{"compound": "double perovskite AlO6SbSr2", "system": "vacancy on the O sublattice", "method": "the study of a defect (r2SCAN, against HSE06's band edges)", "defect's formation energy in mid-gap, under the growth that favours it [eV]": 1.13}
{"compound": "wurtzite AlN", "space_group": "P63mc, #186", "system": "H interstitial", "method": "the study of a defect (r2SCAN, against HSE06's band edges)", "defect's formation energy in mid-gap, under the growth that favours it [eV]": 2.62}
{"compound": "zinc-blende SZn", "system": "substitutional P impurity at the S site", "method": "the study of a defect (r2SCAN+rVV10, against HSE06's band edges, with one trapped carrier's self-interaction removed)", "defect's formation energy in mid-gap, under the growth that favours it [eV]": 0.61}
{"compound": "Cu2Li2SeSiTe3", "space_group": "Pmn21, #31", "system": "H interstitial", "method": "the study of a defect (r2SCAN, against HSE06's band edges)", "defect's formation energy in mid-gap, under the growth that favours it [eV]": 1.41}
{"compound": "DyZnAsO", "space_group": "R-3m", "system": "interstitial H", "method": "the study of a defect (r2SCAN, against HSE06's band edges)", "defect's formation energy in mid-gap, under the growth that favours it [eV]": 0.36}
{"compound": "O4Rb3Ta", "space_group": "Pnma, #62", "system": "H interstitial", "method": "the study of a defect (r2SCAN, against HSE06's band edges)", "defect's formation energy in mid-gap, under the growth that favours it [eV]": 0.30}
{"compound": "2H-MoSe2", "space_group": "P63/mmc", "system": "interstitial H", "method": "the study of a defect (r2SCAN+rVV10, against HSE06's band edges)", "defect's formation energy in mid-gap, under the growth that favours it [eV]": 1.69}
{"compound": "akimotoite (MgSiO3)", "space_group": "R-3", "system": "interstitial Cl", "method": "the study of a defect (r2SCAN, against HSE06's band edges)", "defect's formation energy in mid-gap, under the growth that favours it [eV]": 9.48, "mid-gap cost of interstitial Cl from its element [eV]": 8.28}
{"compound": "CuHgLi3S8SiSnZn", "space_group": "P2, #3", "system": "Sn on the Zn site", "method": "the study of a defect (r2SCAN, against HSE06's band edges)", "defect's formation energy in mid-gap, under the growth that favours it [eV]": 1.17}
{"compound": "La2O4Pb", "space_group": "Fd-3m, #227", "system": "substitutional N impurity at the O site", "method": "the study of a defect (r2SCAN, against HSE06's band edges)", "defect's formation energy in mid-gap, under the growth that favours it [eV]": 2.26}
{"compound": "BiO4Y", "space_group": "P2/c, #13", "system": "substitutional Cr impurity at the Y site", "method": "the study of a defect (r2SCAN, against HSE06's band edges)", "defect's formation energy in mid-gap, under the growth that favours it [eV]": 2.43}
{"compound": "AsSbSi", "space_group": "Pbam, #55", "system": "H interstitial", "method": "the study of a defect (r2SCAN+rVV10, against HSE06's band edges)", "defect's formation energy in mid-gap, under the growth that favours it [eV]": 1.56}
{"compound": "spinel MgO4Rh2", "system": "substitutional N impurity at the O site", "method": "the study of a defect (r2SCAN, against HSE06's band edges)", "defect's formation energy in mid-gap, under the growth that favours it [eV]": 2.52}
{"compound": "AlGaO4Zn", "space_group": "Imma, #74", "system": "F interstitial", "method": "the study of a defect (r2SCAN, against HSE06's band edges)", "defect's formation energy in mid-gap, under the growth that favours it [eV]": 3.72, "mid-gap cost of interstitial F from its element [eV]": 0.85}
{"compound": "InAl2As3", "space_group": "Cmc21", "system": "Si on Al's site", "method": "the study of a defect (r2SCAN+rVV10, against HSE06's band edges)", "defect's formation energy in mid-gap, under the growth that favours it [eV]": 0.49}
{"compound": "ordered Mg0.5Zn0.5O", "space_group": "P4/mmm, #123", "system": "H interstitial", "method": "the study of a defect (r2SCAN, against HSE06's band edges)", "defect's formation energy in mid-gap, under the growth that favours it [eV]": 1.60}